Crystal, Symmetry, Case, Method, Remark, Result
amorphous In-Ga-Zn oxide (In:Ga:Zn = 1:3:2), -, "In atom (bonded to 6 O at 2.16 to 2.30 Å), defect-free, quenched sample 1", HSE06 on r²SCAN geometries, "such values missed their lab check, which had only other elements; a learned potential made the glass", quadrupole coupling C_Q of ¹¹⁵In 130 MHz
Al3Hf4, P6/mmm, crystal structure from r2SCAN, HSE06, -, "product ρλ of resistivity and mean free path (constant mean free path, along a) 43.8 ×10⁻¹⁶ Ω m²; product ρλ of resistivity and mean free path (constant mean free path, along c) 12.2 ×10⁻¹⁶ Ω m²; product ρλ of resistivity and mean free path (constant mean free path, from the conductivity's mean over directions) 23.6 ×10⁻¹⁶ Ω m²"
BaTiO3 with the perovskite structure, -, "(110) film at -2% biaxial strain, space group Amm2, pseudocubic axes a ≤ b, single domain at 0 K and fixed strain", LDA, "the same calculation in r2SCAN+rVV10 missed its lab check; the field probably drives it into or near another form; the cell is polar, so this may be a frozen ferroelectric's response", "permittivity between fields of ±1 MV/cm (normal to the film) 76.9; polarization induced by 1 MV/cm (normal to the film, in the stiffer sense) 4.80 μC/cm²; energy density stored at 1 MV/cm (normal to the film, in the stiffer sense) 2.23 J/cm³"
CHOH(ads) → COH(ads) + H(ads) on the Ni(111) surface, -, -, optB88-vdW//rev-vdW-DF2, not checked against measurements, reaction energy (each species adsorbed separately) -0.73 eV
gas-phase reaction Mo(PF3)6 → Mo(PF3)5 + PF3, -, -, PBE0-D3(BJ), this method missed its lab check, bond dissociation enthalpy at 298 K 188.4 kJ/mol; reaction entropy at 298 K and 1 bar 205 J/(mol K)
"near-interface V_O, a-Al2O3 on bixbyite In2O3(001)", -, "5.2 Å into the amorphous Al2O3 from interface 1, total charge +1, reaction: H in the O vacancy → the vacancy + H on a nearby anion", HSE06, one path at one site in one model; may include a change elsewhere in the stack; not checked against measurements, forward barrier 2.43 eV
gaseous RuH(CO), -, name: carbonylhydridoruthenium, binary-encounter-Bethe (BEB) theory on Hartree-Fock orbitals with an ωB97M-V threshold, not checked against measurements; Hartree-Fock's electronic state may differ from DFT's, "electron-impact ionization rate coefficient (Maxwellian electrons, kT = 2 eV) 4.3e-16 m³/s; electron-impact ionization rate coefficient (Maxwellian electrons, kT = 3 eV) 2.8e-15 m³/s; electron-impact ionization rate coefficient (Maxwellian electrons, kT = 5 eV) 1.6e-14 m³/s; electron-impact ionization rate coefficient (Maxwellian electrons, kT = 10 eV) 7e-14 m³/s"
MoP, P-6m2, "unsupported 1.12-nm-thick nanosheet with (10-10) faces, made, 8-atomic-layer slab with inequivalent surfaces, ordered Cl overlayer adsorbed on the P-terminated top at a coverage of 9.7 atoms nm⁻², current in the [0001] direction at 300 K", r²SCAN, not checked against measurements; the adsorbed atoms are so close that they probably repel and overlap, ballistic conductance per width 6.85 G₀/nm; ballistic conductance per cross-sectional area 0.473 ×10¹⁵ S/m²; ratio to the bulk's ballistic conductance per area 0.645; ratio to the bulk's conductivity (at the same constant relaxation time) 0.364; ratio to the clean film's ballistic conductance (along the same crystal direction) 0.850
C out-diffusion at the Al/Sc-terminated Al3Sc(111) surface, -, "areal density 1.1 C atoms/nm², from the strongest binding site no more than 2.15 Å below the surface to the strongest one on it", rev-vdW-DF2, not checked against measurements, overall barrier (without zero-point energy) 1.20 eV; zero-point correction to the barrier -0.03 eV; rate prefactor (300 °C) 9e+12 s⁻¹
an isolated pair of neutral He and Os atoms, -, "lowest electronic state found, head-on collision, by centre-of-mass energy", scalar-relativistic LDA, "not checked against measurements; lacks spin-orbit coupling, which matters here", distance of closest approach (at 1 eV) 1.465 Å; distance of closest approach (at 3 eV) 1.280 Å; distance of closest approach (at 10 eV) 1.083 Å; distance of closest approach (at 30 eV) 0.885 Å; distance of closest approach (at 100 eV) 0.660 Å
near-interface oxygen vacancy in a-HfO2/a-InGaZn4O7, -, "1.8 Å into the amorphous InGaZn4O7 from interface 1, total charge 0, reaction: the O vacancy + H2 → 2 H on its cations", RPBE, "one path at one site in one model; more than one step, with one saddle converged; not checked against measurements", energy of the transition state relative to the neutral site alone and H2 in the gas 2.13 eV
polar orthorhombic (Pca21) Hf0.5Zr0.5O2 with Sc on 6.25% of the cation sites and compensating vacancies on 1.56% of the O sites, -, "(001) film at -2% biaxial strain, one quasi-random Hf15Zr15Sc2O63 cell", r²SCAN+rVV10, -, volume per cation site 32.61 Å³; mean polar displacement of the anions from their fluorite sites 0.285 Å; mean in-plane stress (positive if tensile) -9.9 GPa
an isolated pair of neutral V and Hf atoms, -, "lowest electronic state found, head-on collision, by centre-of-mass energy", scalar-relativistic MP2, "not checked against measurements; lacks spin-orbit coupling, which matters here; far from CCSD(T), as second order isn't enough", distance of closest approach (at 10 eV) 1.393 Å; distance of closest approach (at 30 eV) 1.244 Å
an adlayer of atomic F on Si-terminated hexagonal MoSi2(10-11), -, 1.07 nm² cell, optB88-vdW//rev-vdW-DF2, "not checked against measurements; the surface itself rearranges; at best metastable in rev-vdW-DF2; may be far too high, as forms that rebuild the surface were set aside", "mean formation energy per adsorbate (15.0 per nm², against F2(g)) -4.01 eV; mean formation energy per adsorbate (16.9 per nm², against F2(g)) -3.96 eV; mean formation energy per adsorbate (19.7 per nm², against F2(g)) -3.87 eV"
"free-standing ZrO2 slab (parent phase: tetragonal P42/nmc, orientation: (001), cation layers: 2)", -, "Miller indices referred to a 3.6 × 3.6 × 5.2 Å cell, clean surface", PBEsol on r²SCAN+rVV10 geometries, not checked against measurements, surface energy (mean of both faces) 1.25 J/m2; energy relative to the bulk monoclinic (P21/c) phase 1085.0 meV per cation; energy of the crystal that it was cut from relative to the bulk monoclinic (P21/c) phase 78.7 meV per cation; magnitude of the difference between its faces' vacuum levels 0.00 eV
zinc-blende GaAs, F-43m, "vacancy of As next to a vacancy of Ga, charge -1, spin 1/2, about Cs symmetry, nucleus: Ga with 3 As at 2.47 Å, with the most spin", PBEsol on HSE06 geometries, this charge is never the stable one; the isotropic part lacks core polarization, isotropic ⁶⁹Ga hyperfine coupling a 806 MHz; axial ⁶⁹Ga hyperfine coupling b (A∥ = a + 2b) 61.1 MHz
reaction Mo(C6H6)* → Mo(cyclo[CCHCHCHCHCH])* + H* on Mo(321), -, -, rev-vdW-DF2, "this method missed its lab check; the barrier may be far too high, as the path may not begin at the reactant's lowest pose", activation barrier from the adsorbed reactant 0.94 eV
conversion of adsorbed CCHCHCHO and adsorbed oxygen into adsorbed CCHCHCO and adsorbed OH on Ru(10-11), -, -, rev-vdW-DF2, this method missed its lab check, activation barrier from the separately adsorbed reactants 1.46 eV
isolated system of one neutral manganese atom and one neutral lanthanum atom, -, "lowest potential curve found, separated-atom asymptote set to zero", scalar-relativistic MP2, not checked against measurements, interaction energy (0.9 Å apart) 230.0 eV; interaction energy (1 Å apart) 135.8 eV; interaction energy (1.1 Å apart) 80.67 eV
beta-Si3N4, P6_3/m, "point defect Mn_Si, total magnetization (μB): 4 for q = -1, 5 for q = -2", r²SCAN, "from an extrapolated curve; such barriers missed their lab check, and real ones can be far lower", classical capture barrier from the configuration-coordinate curves (hole capture at charge -2) 1.30 eV
bare Si(001)-2×1, -, "band of the Si-Sn stretch of SnH3 bonded to Si (mixed with the motion of the slab's own bonds; one mode per cell) at the reacting site after the step SnH4(g) → SnH3* + H* (at the two atoms of one dimer (bare Si and bare Si)), cell covering 2.4 square nanometres", rev-vdW-DF2, "the product may have lower forms; less sure, as it couples to atoms that were held", harmonic wavenumber 367 cm-1
ZnTe, F-43m, Ge on Zn's site, DD-RSH-CAM, -, "distance from the Ge atom to its nearest neighbour, Te (charge +2) 2.60 Å; displacement of the Ge atom from the lattice site (charge +2) 0.02 Å; distance from the Ge atom to its nearest neighbour, Te (charge +1) 2.70 Å; displacement of the Ge atom from the lattice site (charge +1) 0.04 Å; distance from the Ge atom to its nearest neighbour, Te (charge 0) 2.77 Å; displacement of the Ge atom from the lattice site (charge 0) 0.43 Å"
crystalline SnF4, I4/mmm, etch reaction SnF4(s) + pyridine(g) → SnF4(py)(g) (py = pyridine), r²SCAN+rVV10, -, overall reaction energy per atom removed 0.68 eV
Ta, Im-3m, (111) equi-biaxial tensile straining with free Poisson relaxation perpendicular to the plane, RPBE, past the first instability in r2SCAN, mean in-plane true stress (at 20% biaxial strain) 31.2 GPa; mean in-plane true stress (at 22% biaxial strain) 31.9 GPa; mean in-plane true stress (at 24% biaxial strain) 32.2 GPa; mean in-plane true stress (at 26% biaxial strain) 32.2 GPa; mean in-plane true stress (at 28% biaxial strain) 31.9 GPa; mean in-plane true stress (at 30% biaxial strain) 31.3 GPa
AlN(10-10) fully covered with Al–NH2 and N–H groups (one adsorbate per top-layer Al or N), -, "band of the rock of CH3 bonded to C (mixed with the C-C stretch of CH3 bonded to C; N-C stretch of CH2 bonded to C and N; the 2nd highest in wavenumber of 3 such; 3 modes per cell) at the reacting site after the step N-H* + Hf(NEtMe)4 → N-Hf(NEtMe)3* + HNEtMe, cell covering 0.9 square nanometres", r²SCAN+rVV10, noisy force constants; the product may have lower forms, harmonic wavenumber of the band's lowest mode 882 cm-1; harmonic wavenumber of the band's highest mode 904 cm-1
O at the Σ7 (111) twist grain boundary in fcc Cu, -, one solute atom per 1.16 nm², r²SCAN, only its sign was checked against measurements, Rice-Wang change in the work of separation per solute atom (negative if embrittling) (solute at its most stable site on either fracture surface) -1.10 eV; change in the work of separation per area (solute at its most stable site on either fracture surface) -0.15 J/m²
•Si≡O3 defect near the interface of SiO2 on Si-strained Si0.75Ge0.25(110), -, "d_int = 4.3 Å (in a-SiO2, from interface #2)", HSE06, one site in one model; this method missed its lab check, effective correlation energy U (charge 0) 1.16 eV
amorphous SiO2 with 4.1 OH per nm², -, "HfCl4 adsorbed on a full inhibitor layer of bis(dimethylamino)dimethylsilane (bound by SiMe2(NMe2)2 + H* → SiC4H12N* + C2H7N; 2.1 per nm²), 1.45 nm² cell", transition-state theory on rev-vdW-DF2//r²SCAN+rVV10, not checked against measurements; one patch of a glass that a learned potential made; the slab has a lower form; with estimated vibrations, Arrhenius activation energy of molecular desorption (250 °C) 0.75 eV; log10 of the rate constant of molecular desorption in s⁻¹ (150 °C) 9.1; log10 of the rate constant of molecular desorption in s⁻¹ (250 °C) 10.8; log10 of the rate constant of molecular desorption in s⁻¹ (350 °C) 11.9
5-layer stack of BN in Ab Bc Cb Ac Cb stacking, -, "stacking notation starts at the bottom, capitals mark anions", HSE06 on r²SCAN+rVV10 geometries, not checked against measurements, conduction band minimum relative to the vacuum above (at M) -1.039 eV; share of the conduction band minimum on layer 1 from the bottom 9 %; share of the conduction band minimum on layer 2 from the bottom 36 %; share of the conduction band minimum on layer 3 from the bottom 38 %; share of the conduction band minimum on layer 4 from the bottom 14 %; share of the conduction band minimum on layer 5 from the bottom 2 %
bond-breaking step that turns adsorbed Ti(NH3)F4 into adsorbed Ti(NH3)F3 plus fluorine adatom on N/Ti-terminated TiN(100), -, -, RPBE//rev-vdW-DF2, -, activation barrier from the adsorbed reactant 1.49 eV
"disordered RuO2 layer on Ru(0001), with 3.8 OH per nm² (a model of ruthenium's native oxide)", -, "reaction BuSH → SBu* + H* (by S-H scission; BuSH = butanethiol), 1.57 nm² cell", RPBE//r²SCAN+rVV10, not checked against measurements; its electronic state is in doubt; one patch of a glass that a learned potential made, reaction energy (from the separated reactants to the adsorbed products) 0.07 eV
amorphous In-Ga-Zn-O (In:Ga:Zn = 2:3:1), -, "Ga atom (bonded to 4 O; 3.61 Å from the defect) at an O vacancy (charge 0; the missing O was bonded to 1 In, 1 Ga and 1 Zn; nearest metals Ga at 1.4 Å, Zn at 2.0 Å, In at 2.0 Å, In at 3.3 Å and Zn at 3.4 Å)", HSE06 on r²SCAN geometries, "such values missed their lab check; a learned potential made the glass; the sign means little, as η is near 1", quadrupole coupling C_Q of ⁷¹Ga 17.3 MHz